Simulation summary

| Crystal | Space group | System | Functional | Remark | E_f [eV per atom] | observed |
|---|---|---|---|---|---|---|
| hexagonal BaFe2H6 | #191 | - | GGA-PBEsol | - | -0.27 | - |
| monoclinic YLuSc2InN5 | #5 | - | OFR2 | doubtful: it includes the strain energy of another functional's geometry | -1.64 | - |
| monoclinic HfZrS3 | #12 | - | GGA-PBEsol | - | -1.70 | - |
| Mg3CdHgSeTe4 | Cm | - | r²SCAN | - | -0.82 | - |
| trigonal Ti2Mo2AlC3 | #156 | - | GGA-PBEsol | - | -0.54 | - |
| monoclinic W2MoSe4Te2 | #8 | - | PET-OMAD-S+D3(BJ) (machine-learned potential) | - | -0.44 | - |
| monoclinic Ca3Zn2Si4 | #12 | - | r²SCAN | - | -0.51 | - |
| tetragonal MgLa3Ce3Sn | #115 | - | GGA-PBEsol | - | -0.13 | - |
| monoclinic VPt3S4Se4 | #6 | nanosheet, number of layers: 1 | r²SCAN | doubtful: it includes the strain energy of another functional's geometry | -0.52 | - |
| monoclinic Cu4TlIn3Te8 | #5 | - | SOGGA | doubtful: it includes the strain energy of another functional's geometry | -0.14 | - |
| orthorhombic BaSr3O4 | #38 | - | HSE | doubtful: two programs disagree under PBEsol | -2.62 | - |
| trigonal MgBe2P2 | #164 | - | r²SCAN | - | -0.58 | - |
| orthorhombic ZrMoSi | #62 | - | optB88-vdW | doubtful: it includes the strain energy of another functional's geometry | -0.66 | - |
| trigonal Sn2PtSe6 | #162 | - | vdW-DF2 | - | -0.31 | - |
| MgCdZnS3 | Imm2 | - | GGA-PBEsol | - | -0.95 | - |
| trigonal MgCd2Zn3S6 | #157 | - | r²SCAN | - | -1.01 | - |
| monoclinic Mg3SbAs5 | #9 | - | SOGGA | doubtful: it includes the strain energy of another functional's geometry | -0.21 | - |
| tetragonal Ta4WCr | #123 | - | SevenNet-l3i5 (machine-learned potential) | - | -0.04 | - |
| tetragonal Ca5PdAg4 | #123 | - | r²SCAN+D3(BJ) | doubtful: it includes the strain energy of another functional's geometry | -0.35 | - |
| LaPdSn | P-62m | - | r²SCAN | - | -0.99 | - |
| hexagonal TaVSi | #189 | - | r²SCAN | - | -0.62 | - |
| hexagonal ScFeSi | #189 | - | GGA-PBEsol | - | -0.69 | - |
| orthorhombic HfNb3CN2 | #44 | - | N12 | doubtful: it includes the strain energy of another functional's geometry | -1.00 | - |
| Ru5Rh3Pt2 | P3m1 | - | PET-OMat-S (machine-learned potential) | - | 0.01 | - |
| hexagonal Sc2CS | #194 | - | N12 | doubtful: it includes the strain energy of another functional's geometry | -1.18 | - |
| rhombohedral Y2O3 | #167 | - | MACE-MPA-0 (machine-learned potential) | - | -3.66 | Y2O3 (Ia-3): formation enthalpy = -1907 kJ/mol (298 K) |
| monoclinic LiH4AsCO3 | #14 | - | SCAN+rVV10 | doubtful: it includes the strain energy of another functional's geometry | -1.04 | - |
| hexagonal WCo | #194 | - | HSE | doubtful: it includes the strain energy of another functional's geometry | 0.44 | - |
| monoclinic Sr4Mg3Zn2 | #12 | - | GGA-PBEsol | - | -0.08 | - |
| Co3NiPt4 | I4/mmm | - | GGA-PBEsol | - | -0.08 | - |
| Y2ScAg | P4/mmm | - | HSE | doubtful: it includes the strain energy of another functional's geometry | -0.10 | - |
| triclinic Mg2Cd2AsSe2I | #1 | - | r²SCAN | - | -0.88 | - |